Simulation summary

Formula & Space group & Case & Functional & Remark & Result \\
\hline
amorphous In-Ga-Zn oxide (In:Ga:Zn = 4:1:1) & - & O atom (bonded to 2 In and 2 Ga; 2.84 Å from the defect) at an O vacancy holding one H (charge +1; as H on metal; the missing O was bonded to 2 In and 2 Ga; nearest metals Ga at 1.8 Å, Ga at 2.0 Å, In at 2.3 Å, In at 2.4 Å and Ga at 3.4 Å) & LAK on r²SCAN geometries & such values missed their lab check; a learned potential made the glass & quadrupole coupling C_Q of ¹⁷O -2.31 MHz \\
NH3 adsorbed on Mo/Si-terminated tetragonal MoSi2(110) & - & - & detailed balance with unit sticking on RPBE//rev-vdW-DF2 & the same calculation in rev-vdW-DF2 missed its lab check on binding energies & log10 of the desorption rate constant in s⁻¹ (200 °C) 8.8; log10 of the desorption rate constant in s⁻¹ (300 °C) 9.9; log10 of the desorption rate constant in s⁻¹ (400 °C) 10.7 \\
the aqueous oxidation of the Si-H bond of SiF3-H by peracetic acid & - & 3 further explicit waters, etchant at 1 mol/L, multistep oxidation & PBE0-D3(BJ)/SMD//B3LYP-D4 & this method missed its lab check; the change with temperature is unreliable; B3LYP-D4 and ωB97M-V disagree, so the saddle may be misplaced & log10 of the Eyring rate per bond in s⁻¹ (80 °C, 1 mol/L of etchant) 3.8 \\
[Ru(H$_{2}$O)$_{6}$]^3+ + C$_{3}$H$_{2}$O$_{4}$^2- = [Ru(C$_{3}$H$_{2}$O$_{4}$)(H$_{2}$O)$_{4}$]^+ + 2 H$_{2}$O (aqueous) & - & ligand, in any protonation state: malonate & ωB97M-V/SMD//B3LYP-D4 with no outer waters & this method missed its lab check; the method's mean absolute error on like measurements is 8.1 log units & log10 of the binding constant at 25 °C 26.9; standard Gibbs energy of reaction at 25 °C -153.4 kJ/mol \\
O vacancy near the interface of an amorphous SiO$_{2}$ layer on a MoS$_{2}$ monolayer & - & 2.5 Å into the amorphous SiO2 from interface 1, total charge 0, reaction: among the atoms of Si-Si + a free H atom, a step that breaks S-H and Si-Si and forms Si-O and Si-H & HISS & one path at one site in one model; a more direct path may be much lower; may include a change elsewhere in the stack; more than one step, with one saddle converged; not checked against measurements & energy of the transition state relative to the neutral site alone and a free H atom 0.17 eV \\
Hf & P63/mmc & H trapped at a vacancy, vacancies in equilibrium, under 1 bar of H2, if no compound forms & r²SCAN+rVV10 on rescaled r²SCAN geometries & not checked against measurements & log10 of the solubility in H atoms per host atom (100 °C) -26.2; log10 of the solubility in H atoms per host atom (400 °C) -15.7; log10 of the solubility in H atoms per host atom (800 °C) -10.9 \\
clean NiSi(010) surface (indexed in Pnma with b as the shortest axis) & - & C atom (bonded to 3 H and N; one of 4 alike) of intact adsorbed SiH2(NMe2)2, adsorbed at an areal density of 0.89/nm² & PBEsol ΔSCF on r²SCAN+rVV10 geometries & its lab check passed, but had no case like this; the thin slab distorts; the surface is metastable, as it has a lower form; the hole is probably overscreened in this small cell; a charge-transfer final state, so the main line may lie higher & core-level C 1s binding energy (from the Fermi level, calibrated to one measured line) 286.47 eV \\
formation of [VO(C$_{2}$O$_{4}$)(OH)(H$_{2}$O)$_{2}$] from [VO(OH)$_{3}$] and C$_{2}$H$_{2}$O$_{4}$ in aqueous solution & - & ligand, in any protonation state: oxalate & PBE0-D3(BJ)/SMD//B3LYP-D4 with 12 explicit outer waters & not checked against measurements, and ωB97M-V/SMD's mean absolute error on binding constants is 1.8 log units & log10 of the equilibrium constant at 25 °C 2.6 \\
ion-pair production in the gas phase (e + FeBr(CO)$_{3}$ → Fe(CO)$_{3}$⁺ + Br⁻ + e) & - & - & B2GP-PLYP-D3(BJ)//ωB97X-D3(BJ) & not checked against measurements; a ground state's spin is unsure & thermochemical threshold energy at 0 K 7.17 eV \\
substitutional Ir on the W site in freestanding 2H-WS$_{2}$ monolayer & - & - & r²SCAN+rVV10 & not checked against measurements & formation energy when neutral (from fcc Ir and bcc W) 4.21 eV \\
CaCuP & P6$_{3}$/mmc & cell and coordinates from the r²SCAN meta-GGA & r²SCAN + Boltzmann transport with a constant relaxation time & this method missed its lab check on Hall coefficients for a constant mean free path; its Fermi surface is small, so slight doping could change this greatly; it has a gap, or nearly one, in some functional, so may be no metal; a component's sign depends on the scattering that is assumed; so anisotropic that a polycrystal's value can lie far from the mean & ordinary weak-field Hall coefficient at 295 K (negative if electron-like) (field along a) 649 ×10⁻¹⁰ m³/C; ordinary weak-field Hall coefficient at 295 K (negative if electron-like) (field along c) 1490 ×10⁻¹⁰ m³/C; ordinary weak-field Hall coefficient at 295 K (negative if electron-like) (averaged over directions) 930 ×10⁻¹⁰ m³/C \\
an isolated pair of neutral Al and As atoms & - & lowest electronic state found, spin-unrestricted & scalar-relativistic Hartree-Fock & unlike r2SCAN's & net number of unpaired spins (0.3 Å apart) 0.00; net number of unpaired spins (1.8 Å apart) 2 \\
Fe(acac)3 adsorbed on α-cristobalite SiO2(101) with 4.9 single silanols per nm² & - & associative (non-dissociative) adsorption at 0.61 nm⁻² & rev-vdW-DF2//r²SCAN+rVV10 & the same calculation in r2SCAN+rVV10 missed its lab check & adsorption energy (negative if bound) -1.37 eV \\
the fcc Cu(111) / about 5 Å of melt-quenched TiN / fcc Cu(111) junction & - & the lowest in energy of 3 small samples, listed from the bottom up, close-packed rows parallel, the two leads aligned & RPBE & the same calculation in r2SCAN missed its lab check; a learned potential made the glass; the film has reacted with the leads & rigid work of separation (at the weakest rigid cut) 1.11 J/m²; relaxed work of separation (at the weakest rigid cut) 0.62 J/m²; rigid work of separation (between the lower Cu and the TiN) 2.03 J/m²; rigid work of separation (between the TiN and the upper Cu) 1.11 J/m² \\
In-Ga-Zn oxide (amorphous, 5:1:6 metal atomic ratio) & - & In atom (bonded to 5 O at 2.08 to 2.31 Å), quenched sample no. 4, free of defects & HSE06 on r²SCAN geometries & such values missed their lab check, which had only other elements; a learned potential made the glass; the sign means little, as η is near 1 & quadrupole coupling C_Q of ¹¹⁵In -268 MHz \\
H at the (3 -4 0)/(2 -11 10) Σ75 asymmetric GB (52.2°) of fcc Ir & - & most stable arrangement found, 3.61 solute atoms per nm² & r2SCAN & not checked against measurements & segregation energy from its most stable site in bulk Ir (negative if bound) (mean per solute atom) -0.93 eV \\